Calculated properties

Sr₈Bi₄OF₂(103) slab (I4/mmm), SrO termination above Sr and, on the other side, Sr termination above F
functional: r2SCAN+rVV10
mean specific surface energy: 0.79 J m-2
occupied surface-state level above the bulk VBM: 0.23 eV
E_CBM − E_SS (lowest unoccupied surface state): 0.43 eV
tensile surface stress averaged over both faces and all in-plane directions: 0.1 N/m

CaZn(CO3)2 (R-3), Li on Zn's site
functional: r2SCAN with HSE06 band edges
remark: further charges may be stable
zero-phonon line (ZPL) for electron capture at q = 0: 4.73 eV
lattice relaxation energy for electron capture by the 0 charge state: 1.28 eV
average phonon energy for electron capture in charge state 0: 85 meV
HR factor S, lower limit (e⁻ capture, charge state 0): 15.0
classical electron capture barrier for charge state 0: 2.33 eV
photoluminescence peak energy for radiative recombination of a conduction-band electron with the defect in charge state 0: 3.45 eV

ErSi2 (P6/mmm), (10-11) surface, ending in Si over Er
functional: DFT (r2SCAN)
Δz of surface Si (positive away from the slab center): 0.08 Å

M'-type GdTaO₄(010) slab, 2 O termination above Gd
functional: DFT (r2SCAN)
atom-projected moment m of the Gd atoms closest to the surface: 6.84 Bohr magnetons

PoO2 (Fm-3m), Zr on Po's site
functional: r2SCAN with HSE06 band edges
remark: further charges may be stable
(2+/4+) defect level above the top of the valence band: 0.64 eV
(2+/4+) defect level below the bottom of the conduction band: 1.94 eV
(0/2+) defect level above the top of the valence band: 0.76 eV
(0/2+) defect level below the bottom of the conduction band: 1.82 eV

MgCl2·H2O (Pnma), (100) surface, ending in Cl over H
functional: r2SCAN+rVV10
E_surf: 0.36 J m-2

monoclinic BaIrO3 (C2/m), neutral O vacancy, site 8j at 0.11 0.26 0.58, O-rich
functional: DFT (r2SCAN)
defect formation energy: 2.79 eV

CuZnGaSe₃ (Cm), small hole polaron
functional: DFT (r2SCAN)
remark: no self-trapped carrier was found
E_trap: 0.00 eV

Rb₂Co₃S₄(110) slab (Ibam), Rb termination above 2 S
functional: DFT (r2SCAN)
direction-averaged surface stress (tensile positive): 0.1 N/m

MgO(100) slab (Fm3̄m), MgO termination above MgO, from the bulk band edges
functional: DFT (r2SCAN)
CBM depth below vacuum: -0.25 eV
measured: MgO (Fm-3m): electron affinity 1 eV

Sr3Rh8B6 (Fmmm), (111) surface, ending in half a plane of Sr over Rh
functional: DFT (r2SCAN)
Δz of surface Sr (positive away from the slab center): 0.02 Å

Sc(NH₃)Br₃(010) slab (P1̄), Br termination above Br and H
functional: r2SCAN+rVV10
E_surf: 0.28 J m-2